We ran ωB97X-D3(BJ) on the saddle point for the gas-phase MoBr4 + SiH2Cl2 → MoHBr3 + SiHBrCl2 ligand-exchange reaction (on the triplet surface) and found that its breaking Mo–Br bond length is 2.45 Å, its order of the breaking molybdenum-bromine bond from Mayer analysis is 0.81, its breaking Si–H bond length is 1.61 Å, its order of the breaking silicon-hydrogen bond from Mayer analysis is 0.49, its bond-forming Mo···H distance is 1.81 Å and its Mayer bond order between the bond-forming Mo and H atoms is 0.40.